{"compound": "Tl2Ru", "space_group": "#70", "method": "optB88-vdW", "remark": "doubtful", "density of states within about 0.2 eV of the Fermi energy [states/eV per atom]": 0.203}
{"compound": "Pd", "space_group": "Fm-3m", "system": "at 8 GPa", "method": "GGA-PBEsol", "density of states within about 0.2 eV of the Fermi energy [states/eV per atom]": 2.050, "mean magnitude of the group velocity on the Fermi surface [10⁵ m/s]": 3.103, "orientationally averaged unscreened plasma frequency [eV]": 7.749, "direction-averaged ρλ [10⁻¹⁶ Ω m²]": 3.933, "expt.": "Pd (Fm-3m) at ambient pressure: plasma energy = 5.5 eV"}
{"compound": "NaTl-type GaLi", "system": "-3% equibiaxial strain in (001), other strain components zero", "method": "GGA-PBEsol", "remark": "doubtful", "density of states within about 0.2 eV of the Fermi energy [states/eV per atom]": 0.108, "orientationally averaged unscreened plasma frequency [eV]": 2.784, "bare in-plane plasma frequency ω_p,ab [eV]": 2.701}
{"compound": "AuCu3-type Pd3Mg", "method": "GGA-PBE", "density of states within about 0.2 eV of the Fermi energy [states/eV per atom]": 0.953, "mean magnitude of the group velocity on the Fermi surface [10⁵ m/s]": 3.171}
{"compound": "ordered W0.5Mo0.5Si2", "space_group": "#65", "method": "LDA", "density of states within about 0.2 eV of the Fermi energy [states/eV per atom]": 0.082}
{"compound": "ordered Hf0.5Ti0.5N", "space_group": "#160", "system": "with the lattice vectors of HfZrN2", "method": "rVV10", "density of states within about 0.2 eV of the Fermi energy [states/eV per atom]": 0.480, "mean magnitude of the group velocity on the Fermi surface [10⁵ m/s]": 4.064}
{"compound": "NiAs-type SnCu", "space_group": "P63/mmc", "system": "-1.2% biaxial strain in the (0001) plane", "method": "GGA-PBE", "density of states within about 0.2 eV of the Fermi energy [states/eV per atom]": 0.336, "mean magnitude of the group velocity on the Fermi surface [10⁵ m/s]": 10.99, "energy difference ΔE with respect to the unstrained lattice [meV per atom]": 3.065, "average in-plane stress (σ_xx + σ_yy)/2 (tensile > 0) [GPa]": -1.936}
{"compound": "MoZr2C", "space_group": "#194", "method": "GGA-PBE", "density of states within about 0.2 eV of the Fermi energy [states/eV per atom]": 0.976}